## Pca2₁ HfO2 with 6.25% Ca on cation sites, compensated by vacancies on 3.12% of O sites, stress-free, one quasi-random Hf30Ca2O62 cell, single domain, axis 1 the long one and 3 along the polarization as counted from fluorite
DFT (PBEsol) results
remark: not checked against measurements
C11: 355 GPa
C22: 363 GPa
C33: 368 GPa
C23: 125 GPa
C13: 116 GPa
C12: 143 GPa

## Be-substituted wurtzite GaN, 6.25% on cation sites, with 2.08% of N sites vacant to compensate, stress-free, one quasi-random Ga45Be3N47 cell, single domain
r2SCAN+rVV10 results
remark: not checked against measurements
C11: 345 GPa
C12: 130 GPa
C13: 94 GPa
C33: 383 GPa
C44: 90 GPa

## wurtzite-type GaN with lithium substituted on 4.17% and titanium on 8.33% of the cation sites, stress-free, one quasi-random Ga42Ti4Li2N48 cell, single domain
r2SCAN+rVV10 results
remark: not checked against measurements
C11: 330 GPa
C12: 131 GPa
C13: 103 GPa
C33: 355 GPa
C44: 88 GPa

## wurtzite AlN with Zn on 8.33% of the cation sites and Ta on 4.17% of the cation sites, stress-free, one quasi-random Al42Zn4Ta2N48 cell, single domain
r2SCAN+rVV10 results
remark: not checked against measurements
C11: 377 GPa
C12: 139 GPa
C13: 114 GPa
C33: 347 GPa
C44: 111 GPa

## polar orthorhombic (Pca21) ZrO2 with Y on 6.25% of the cation sites and Nb on 6.25% of the cation sites, stress-free, one quasi-random Zr28Y2Nb2O64 cell, single domain, axis 1 the long one and 3 along the polarization as counted from fluorite
HSE06 hybrid DFT results
remark: not checked against measurements
C11: 325 GPa
C22: 391 GPa
C33: 385 GPa
C23: 126 GPa
C13: 93 GPa
C12: 123 GPa

## indium-doped wurtzite AlN (41.7% of cation sites), stress-free, one quasi-random Al28In20N48 cell, single domain
DFT (PBEsol) results
remark: not checked against measurements
C11: 291 GPa
C12: 121 GPa
C13: 100 GPa
C33: 303 GPa
C44: 76 GPa

## wz-AlN with Zr and compensating vacancies on 6.25% and 2.08% of the cation lattice sites, respectively, stress-free, one quasi-random Al44Zr3N48 cell, single domain
HSE06 hybrid DFT results
remark: not checked against measurements
C11: 369 GPa
C12: 144 GPa
C13: 113 GPa
C33: 314 GPa
C44: 115 GPa

## polar orthorhombic (space group No. 29) ZrO2 with Ge on 6.25% of cation sites, the dopants arranged to fill adjacent cation planes normal to c in turn, stress-free, Zr30Ge2O64 cell, single domain, axis 1 the long one and 3 along the polarization as counted from fluorite
r2SCAN+rVV10 results
remark: not checked against measurements
C11: 312 GPa
C22: 351 GPa
C33: 389 GPa
C23: 130 GPa
C13: 102 GPa
C12: 119 GPa

## wurtzite-type AlN with indium substituted on 4.17% and yttrium on 4.17% of the cation sites, stress-free, one quasi-random Al44In2Y2N48 cell, single domain
DFT (PBEsol) results
remark: not checked against measurements
C11: 345 GPa
C12: 135 GPa
C13: 110 GPa
C33: 323 GPa
C44: 101 GPa

## wurtzite GaN with Ca on 16.7% of the cation sites and Sn on 16.7% of the cation sites, stress-free, one quasi-random Ga32Ca8Sn8N48 cell, single domain
DFT (PBEsol) results
remark: not checked against measurements; the gap is narrow, which makes responses unsure
C11: 242 GPa
C12: 110 GPa
C13: 94 GPa
C33: 241 GPa
C44: 63 GPa

## Pca2₁ HfO2 with 3.12% Ba on cation sites, compensated by vacancies on 1.56% of O sites, (111) film at -3% biaxial strain, one quasi-random Hf31BaO63 cell, single domain, axis 1 the long one and 3 along the polarization as counted from fluorite
DFT (PBEsol) results
remark: not checked against measurements
C11: 427 GPa
C22: 375 GPa
C33: 355 GPa
C23: 126 GPa
C13: 139 GPa
C12: 177 GPa

## wurtzite-type GaN with calcium substituted on 16.7% and silicon on 16.7% of the cation sites, (0001) film at +2% biaxial strain, one quasi-random Ga32Ca8Si8N48 cell, single domain
DFT (PBEsol) results
remark: not checked against measurements
C11: 235 GPa
C12: 93 GPa
C13: 90 GPa
C33: 247 GPa
C44: 78 GPa